Simulation summary

* PdPtGe (P3m1): SevenNet-l3i5 (machine-learned potential) (remark: doubtful: it relaxed to a cell whose proportions differ from the given one's by over 8%) elastic stiffness c44 24.85 GPa, Poisson's ratio (Hill) 0.423, v_L (polycrystal) 3.214 km/s, aggregate shear-wave velocity V_S 1.176 km/s, Debye characteristic temperature from elastic data 157.7 K
* HfPdAgIn (F-43m, cubic): DFT-PBEsol elastic stiffness c44 75.37 GPa, Poisson's ratio (Hill) 0.399
* V4Pd5 (I4/mmm): MEAM (force field) elastic stiffness c44 69.26 GPa, Poisson's ratio (Hill) 0.372, v_L (polycrystal) 5.357 km/s, aggregate shear-wave velocity V_S 2.420 km/s, Debye characteristic temperature from elastic data 333.7 K
* LaAuAsH (P3m1, trigonal): DFT-r2SCAN elastic stiffness c44 50.79 GPa, Poisson's ratio (Hill) 0.270, v_L (polycrystal) 3.986 km/s, aggregate shear-wave velocity V_S 2.238 km/s, Debye characteristic temperature from elastic data 278.8 K
* Ta₄Cu₃ (P6/mmm, hexagonal): PET-OMAD-S (machine-learned potential) elastic stiffness c44 69.32 GPa, Poisson's ratio (Hill) 0.308, v_L (polycrystal) 4.476 km/s, aggregate shear-wave velocity V_S 2.356 km/s, Debye characteristic temperature from elastic data 318.8 K
* YAlSi₂ (P-3m1, trigonal): MACE-MPA-0 (machine-learned potential) elastic stiffness c44 50.67 GPa, Poisson's ratio (Hill) 0.297, v_L (polycrystal) 6.179 km/s, aggregate shear-wave velocity V_S 3.319 km/s, Debye characteristic temperature from elastic data 408.9 K
* Nb2MnPd (P4/mmm): PET-OMat-S (machine-learned potential) elastic stiffness c44 21.41 GPa, Poisson's ratio (Hill) 0.416, v_L (polycrystal) 4.975 km/s, aggregate shear-wave velocity V_S 1.885 km/s, Debye characteristic temperature from elastic data 254.4 K
* Cd₂ZnSeTe₂ (I-4m2, tetragonal): PET-MAD-S 1.6 (machine-learned potential) elastic stiffness c44 25.37 GPa, Poisson's ratio (Hill) 0.315, v_L (polycrystal) 3.488 km/s, aggregate shear-wave velocity V_S 1.813 km/s, Debye characteristic temperature from elastic data 192.7 K
* TaNbN₂ (P-6m2, hexagonal): MACE-MPA-0 (machine-learned potential) elastic stiffness c44 124.2 GPa, Poisson's ratio (Hill) 0.311, v_L (polycrystal) 7.444 km/s, aggregate shear-wave velocity V_S 3.898 km/s, Debye characteristic temperature from elastic data 585.2 K
* Mn₃B₂ (P4/mbm, tetragonal): PET-OMat-S (machine-learned potential) elastic stiffness c44 194.7 GPa, Poisson's ratio (Hill) 0.219, v_L (polycrystal) 7.894 km/s, aggregate shear-wave velocity V_S 4.734 km/s, Debye characteristic temperature from elastic data 753.3 K
* NbW₂Ge₂Si₄ (I4mm, tetragonal): MACE-MPA-0 (machine-learned potential) elastic stiffness c44 142.7 GPa, Poisson's ratio (Hill) 0.228, v_L (polycrystal) 6.860 km/s, aggregate shear-wave velocity V_S 4.073 km/s, Debye characteristic temperature from elastic data 552.5 K
* Co₉Ag₇ (P3m1, trigonal): PET-OMat-S (machine-learned potential) elastic stiffness c44 27.96 GPa, Poisson's ratio (Hill) 0.357
* TaSnSe₂ (P-6m2, hexagonal): MACE-MPA-0 (machine-learned potential) elastic stiffness c44 8.10 GPa, Poisson's ratio (Hill) 0.335
* Mg₂LaPd₂ (I4/mmm, tetragonal): PET-OMat-S (machine-learned potential) elastic stiffness c44 12.33 GPa, Poisson's ratio (Hill) 0.394, v_L (polycrystal) 3.805 km/s, aggregate shear-wave velocity V_S 1.590 km/s, Debye characteristic temperature from elastic data 191.6 K
* Ag₃PS₃ (R3c, rhombohedral): MACE-MPA-0 (machine-learned potential) (remark: doubtful: it relaxed to a cell whose proportions differ from the given one's by over 8%) elastic stiffness c44 6.79 GPa, maximum phonon frequency at Γ (simulation cell) 407.7 cm^-1, Poisson's ratio (Hill) 0.386, v_L (polycrystal) 2.967 km/s, aggregate shear-wave velocity V_S 1.281 km/s, Debye characteristic temperature from elastic data 154.1 K
* Co₃NiCu₄ (P3m1, trigonal): PET-OMat-S (machine-learned potential) elastic stiffness c44 52.59 GPa, Poisson's ratio (Hill) 0.324
* Ca₂Au₂PSb (P3m1, trigonal): PET-OMat-S (machine-learned potential) elastic stiffness c44 22.17 GPa, Poisson's ratio (Hill) 0.298, v_L (polycrystal) 3.466 km/s, aggregate shear-wave velocity V_S 1.860 km/s, Debye characteristic temperature from elastic data 215.4 K
* Ag₃Cu (P4/nmm, tetragonal): PET-OMAD-S (machine-learned potential) elastic stiffness c44 62.32 GPa, Poisson's ratio (Hill) 0.360, v_L (polycrystal) 4.057 km/s, aggregate shear-wave velocity V_S 1.897 km/s, Debye characteristic temperature from elastic data 256.1 K
* La₂NiCuO₆ (R-3, rhombohedral): PET-OMat-S (machine-learned potential) elastic stiffness c44 54.50 GPa, Poisson's ratio (Hill) 0.328, v_L (polycrystal) 5.608 km/s, aggregate shear-wave velocity V_S 2.835 km/s, Debye characteristic temperature from elastic data 415.0 K
* FeCo₃ (P-3m1, trigonal): SevenNet-l3i5 (machine-learned potential) elastic stiffness c44 89.58 GPa, Poisson's ratio (Hill) 0.276, v_L (polycrystal) 5.986 km/s, aggregate shear-wave velocity V_S 3.331 km/s, Debye characteristic temperature from elastic data 505.5 K
* CrIr3 (Pm-3m): DFT-PBEsol elastic stiffness c44 288.3 GPa, largest single-site spin moment (m_max) 1.581 Bohr magnetons, Poisson's ratio (Hill) 0.219, v_L (polycrystal) 5.873 km/s, aggregate shear-wave velocity V_S 3.521 km/s, Debye characteristic temperature from elastic data 487.5 K
* CsY₂TlSe₄ (P-6m2, hexagonal): SevenNet-l3i5 (machine-learned potential) elastic stiffness c44 15.31 GPa, Poisson's ratio (Hill) 0.291, v_L (polycrystal) 3.280 km/s, aggregate shear-wave velocity V_S 1.781 km/s, Debye characteristic temperature from elastic data 187.5 K
* FePd₈ (I4/mmm, tetragonal): SevenNet-l3i5 (machine-learned potential) elastic stiffness c44 93.63 GPa, Poisson's ratio (Hill) 0.330, v_L (polycrystal) 4.587 km/s, aggregate shear-wave velocity V_S 2.311 km/s, Debye characteristic temperature from elastic data 313.5 K
* Cd₂Hg₂SSe₃ (P3m1, trigonal): MACE-MPA-0 (machine-learned potential) elastic stiffness c44 11.37 GPa, Poisson's ratio (Hill) 0.354, v_L (polycrystal) 3.049 km/s, aggregate shear-wave velocity V_S 1.449 km/s, Debye characteristic temperature from elastic data 156.8 K
* MgYSn₂ (I4/mmm, tetragonal): MACE-MPA-0 (machine-learned potential) elastic stiffness c44 7.14 GPa, Poisson's ratio (Hill) 0.389
* HfMoSi₄ (P4/mmm, tetragonal): PET-MAD-S 1.6 (machine-learned potential) elastic stiffness c44 152.5 GPa, Poisson's ratio (Hill) 0.207, v_L (polycrystal) 6.396 km/s, aggregate shear-wave velocity V_S 3.888 km/s, Debye characteristic temperature from elastic data 524.0 K
* Fe3Co4 (I4/mmm): EAM (force field) elastic stiffness c44 130.6 GPa, Poisson's ratio (Hill) 0.344, v_L (polycrystal) 5.750 km/s, aggregate shear-wave velocity V_S 2.807 km/s, Debye characteristic temperature from elastic data 418.0 K
* BeZnGe₂As₄ (I-4, tetragonal): PET-MAD-S 1.6 (machine-learned potential) elastic stiffness c44 57.11 GPa, Poisson's ratio (Hill) 0.229, v_L (polycrystal) 5.011 km/s, aggregate shear-wave velocity V_S 2.971 km/s, Debye characteristic temperature from elastic data 353.8 K
* La₂Ni₂O₅ (P4₂/m, tetragonal): DFT-PBEsol elastic stiffness c44 52.02 GPa, Poisson's ratio (Hill) 0.314, v_L (polycrystal) 5.801 km/s, aggregate shear-wave velocity V_S 3.018 km/s, Debye characteristic temperature from elastic data 429.7 K
* La2FeCoO6 (R-3): DFT-PBEsol elastic stiffness c44 72.11 GPa, largest single-site spin moment (m_max) 3.458 Bohr magnetons, Poisson's ratio (Hill) 0.355, v_L (polycrystal) 6.149 km/s, aggregate shear-wave velocity V_S 2.916 km/s, Debye characteristic temperature from elastic data 437.2 K
* Ni4Co8Pd3Pt (P3m1): EAM (force field) elastic stiffness c44 50.70 GPa, maximum phonon frequency at Γ (simulation cell) 295.2 cm^-1, excess enthalpy over a mechanical mixture of P3m1 NiCo₂Pd and P3m1 NiCo₂Pt 11.93 meV atom⁻¹, Poisson's ratio (Hill) 0.355, v_L (polycrystal) 4.952 km/s, aggregate shear-wave velocity V_S 2.349 km/s
* TaAu₄ (I4/mmm, tetragonal): PET-OMAD-S (machine-learned potential) elastic stiffness c44 57.07 GPa, Poisson's ratio (Hill) 0.409, v_L (polycrystal) 3.370 km/s, aggregate shear-wave velocity V_S 1.321 km/s, Debye characteristic temperature from elastic data 173.5 K